{"formula": "Bi2Sb2S3Te3", "sg": "Pm", "xc": "HSE06+D3(BJ)", "calculated band-gap energy [eV]": 0.63}
{"formula": "(110)-oriented ScAuZnAl surface", "sg": "F-43m", "case": "d_slab = 4.5 Å", "xc": "HSE06", "remark": "doubtful: it includes the strain energy of another functional's geometry", "surface energy [J m-2]": 1.18}
{"formula": "TiPd6In", "sg": "P4/mmm", "xc": "r2SCAN", "lattice parameter a [angstrom]": 3.950, "c-axis length [angstrom]": 7.879}
{"formula": "Ca2RhN2", "sg": "I4/mmm", "case": "neutral Ca vacancy, 25-atom cell", "xc": "r2SCAN", "density of states N(E) averaged over approximately EF ± 0.4 eV [states/eV per atom]": 0.634}